With r2SCAN+rVV10, we obtain for Cs2S2O3·H2O [C2/m] a calculated least direct gap of 4.75 eV.

With HSE06, we obtain for Cs2NaAsO4 [P21/m] a calculated least direct gap of 5.63 eV.